Calculated properties

| crystal | system | method | remark | 2M_S at R = 0.7 Å | 2M_S at R = 2.8 Å |
|---|---|---|---|---|---|
| neutral Ta atom interacting with a neutral Hg atom in vacuum | spin-polarized (unrestricted), lowest state found | scalar-relativistic Hartree-Fock | unlike r2SCAN's | 5 | 5 |